Computed values

HSE06 ΔSCF on r2SCAN+rVV10 geometries run on adsorbate-free Si(100) with buckled Si-Si dimers in a p(2×2) arrangement, O atom (bonded to C, and to Si of the surface; O-C 1.20 Å, O-surface Si 1.95 Å) of intact adsorbed Mo(CO)6, coverage 0.85 × 10¹⁴ cm⁻² (remark: not checked against measurements; at best metastable, as a reacted form is lower; less sure, as electrons probably drifted into a level that the hole pulls down) finished: core-level O 1s binding-energy shift (relative to O bonded to C in gaseous hexacarbonylmolybdenum) = -1.14 eV
harmonic transition-state theory on r2SCAN+rVV10//rev-vdW-DF2 run on the reaction CNH2* → CNH* + H* on Ru(10-15) (remark: the same calculation in rev-vdW-DF2 missed its lab check on barriers) finished: log10 of the forward rate constant in s⁻¹ (200 °C) = 5.9, log10 of the forward rate constant in s⁻¹ (300 °C) = 7.1, log10 of the forward rate constant in s⁻¹ (400 °C) = 8.0, log10 of the backward rate constant in s⁻¹ (300 °C, per site at unit coverages) = -1.0
LAK on r2SCAN geometries run on hexagonal SiC (4H, P6₃mc) with 1.3×10²¹ In atoms/cm³ occupying 2.78% of the C positions, uncharged dopants in a regular array, each on a hexagonal site next to 4 silicon atoms, r2SCAN lattice as before doping, 3m symmetry at the dopant, SOC ignored (remark: not checked against measurements; another form is close in energy, and other methods may prefer it) finished: share of the conduction band edge on In = 7.2 %, spin splitting of the conduction band edge (minority minus majority) = 0.031 eV
HSE06 on r2SCAN+rVV10 geometries run on Ca-doped polar orthorhombic ZrO2 (Pca2₁) with Ca on 3.12% of cation sites and charge-compensating vacancies on 1.56% of O sites, biaxially strained (+2%) (111) film, single Zr31CaO63 SQS, coherent polarization reversal by exchange of the polar and nonpolar spacer layers (remark: not checked against measurements) finished: switching barrier = 25.7 meV per formula unit
ωB97M-V with measured sublimation enthalpies and rev-vdW-DF2's formation energy of the solid run on reaction 3 Ir(CH2CHCH2)(CO)3(g) + SiHCl3(g) + 5/2 H2(g) → Ir3Si(s) + 3 CH3CHCH2(g) + 9 CO(g) + 3 HCl(g) (remark: this method missed its lab check) finished: reaction enthalpy at 298 K = 2.36 eV
HISS run on Si monovacancy in the vicinity of the Si0.75Ge0.25(001)/SiO2 interface with Si0.75Ge0.25 biaxially strained to the Si lattice parameter, 3.3 Å from interface 2 on the Si0.75Ge0.25 side, at a site with 1 Ge and 3 Si nearest neighbours (remark: one site in one model; a metastable level in HSE06; the defect moves or rebonds away from this site; a nearby site is lower; a lower state of another sort isn't counted; not converged with the cell's size; the same calculation in HSE06 missed its lab check) finished: transition level above valence band of Si0.75Ge0.25 (+2/+1) = 0.02 eV
PBEsol ΔSCF on r2SCAN geometries run on 4H-silicon carbide [P6_3mc, hexagonal], antisite silicon on the carbon sublattice next to a vacant carbon site (Si_{C}–Va_{C}), 4H polytype, charge 0, on the C site with 4 Si at 1.89 Å and the C site with 4 Si at 1.88 to 1.90 Å, atom: Si with 4 Si at 2.16 to 2.23 Å, part of the defect (remark: such values missed their lab check; the frozen core may make Si's shifts 10 to 20% too large) finished: core-level Si 2p binding-energy shift (relative to the mean over Si's sites in the perfect crystal) = -2.45 eV
HSE06 on r2SCAN+rVV10 geometries run on the 180° domain wall on (10-10) in wurtzite AlN, the zigzag inversion boundary IDB*, at +1% biaxial strain across the polar axis (remark: not checked against measurements) finished: wall energy = 236.3 mJ/m², barrier for the whole wall to move one step = 475.9 mJ/m²
ωB97M-V//ωB97X-D3(BJ) run on gaseous NiCpH, name: (cyclopentadienyl)hydridonickel finished: Ni 3d share of the extra electron's orbital in the relaxed anion = 72 %, C 2p share of the extra electron's orbital in the relaxed anion = 13 %, Ni 4s share of the extra electron's orbital in the relaxed anion = 12 %, root-mean-square radius of the extra electron's orbital in the relaxed anion = 1.4 Å
r2SCAN meta-GGA run on Pd [Fm-3m], in tension along [110], other stresses relaxed (remark: a lower, probably false magnetic state was set aside; run without spin, though a magnetic state lies lower at the highest stress) finished: transverse strain (perpendicular to the load and to [001], at 12.5% tensile strain) = 2.2 %
r2SCAN meta-GGA run on In-Ga-O in the amorphous phase (In:Ga at. ratio 1:2), O atom (bonded to 2 In and 1 Ga; to 2 In and 2 Ga without the defect; 2.25 Å from the defect) at an O vacancy (charge 0; the missing O was bonded to 1 In and 2 Ga; nearest metals Ga at 1.6 Å, Ga at 1.8 Å, In at 2.2 Å, Ga at 3.2 Å and Ga at 3.5 Å) (remark: such values missed their lab check; a learned potential made the glass) finished: quadrupole coupling C_Q of ¹⁷O = -5.02 MHz, field-gradient asymmetry η = 0.28
PBEsol + Boltzmann transport with a constant mean free path run on LuNiC2 [Amm2, orthorhombic], relaxed using the r2SCAN functional, a the shortest axis and c the longest (remark: the same calculation in r2SCAN missed its lab check; the lattice has imaginary phonons at 295 K in one or more functionals; so anisotropic that a polycrystal's value can lie far from the mean) finished: apparent carrier density from the size of the mean Hall coefficient at 295 K = 1.01 ×10²² cm⁻³, Hall mobility at 295 K per nm of mean free path = 2.99 cm²/(V s)